Calculated properties

Si(100)-(2×1), with one Cl on each dimer atom, surface Si atom (bonded to Cl and 2 Si, and to O of the adsorbate; 1.9 Å below the adsorbate-free surface's top heavy atom) beside reacted MeCHO (inserted into a surface Si-Si bond), coverage 0.85 per nm² by PBEsol ΔSCF on r2SCAN+rVV10 geometries (remark: other products may be lower) → EB(Si 2p3/2) (adsorbate-free surface E_vac = 0, calibrated to one experimental line) 106.33 eV, Si 2p3/2 relative binding energy (substrate line set to zero) 1.32 eV
hydroxylated α-cristobalite SiO2(101) (single silanols, 4.9 OH/nm²), surface Si atom (bonded to 4 O, and to N of the adsorbate; 1.2 Å below the adsorbate-free surface's top heavy atom) beside the adsorbed product of the step O-Hf(NEtMe)3* + N2H4 → O-Hf(NEtMe)2(NHNH2)* + HNEtMe (earlier: Hf(NEtMe)4 binds at O-H and loses NEtMe as HNEtMe), θ = 0.61 nm⁻² by HSE06 ΔSCF on r2SCAN+rVV10 geometries (remark: its lab check passed, but had no case like this; the product may have lower forms) → EB(Si 2p3/2) (adsorbate-free surface E_vac = 0, calibrated to one experimental line) 108.76 eV, Si 2p3/2 relative binding energy (substrate line set to zero) 0.07 eV
adsorbate-free (111) surface of CoSi2 with Si/Co/Si as its top three atomic layers, surface Si atom (bonded to 3 Co and 3 Si, and to O of the adsorbate; 0.1 Å below the adsorbate-free surface's top heavy atom) beside intact adsorbed HCOOH, θ = 0.91 nm⁻² by RPBE ΔSCF on r2SCAN+rVV10 geometries (remark: its lab check passed, but had no case like this; at best metastable, as a reacted form is lower) → Si 2p3/2 core-electron binding energy (CEBE) from EF on a scale anchored to one measured line 99.78 eV, Si 2p3/2 relative binding energy (substrate line set to zero) 0.28 eV
pristine (010) facet of Pnma NiSi (smallest lattice constant b), Si atom (bonded to 2 H and N, and to 2 Ni and Si of the surface) of intact adsorbed SiH3(NiPr2), θ = 0.89 nm⁻² by r2SCAN ΔSCF on r2SCAN+rVV10 geometries (remark: its lab check passed, but had no case like this; the thin slab distorts; the surface is metastable, as it has a lower form) → Si 2p3/2 core-electron binding energy (CEBE) from EF on a scale anchored to one measured line 100.90 eV, Si 2p3/2 relative binding energy (substrate line set to zero) 1.33 eV, Si 2p3/2 CLS in the initial-state approximation, relative to the substrate peak 0.63 eV, final-state contribution to the Si 2p3/2 core-level shift relative to the substrate peak 0.70 eV